{"formula": "bixbyite In2O3", "sg": "Ia-3", "case": "Ca on In's site, charge 0, spin 1/2, on the In site with 6 O at a mean 2.18 Å, about C1 symmetry", "xc": "PBEsol on HSE06 geometries", "remark": "a lower, rearranged state exists", "spin population summed over all Ca atoms [electrons]": 0.00, "spin population summed over all In atoms [electrons]": -0.01, "spin population summed over all O atoms [electrons]": 1.02}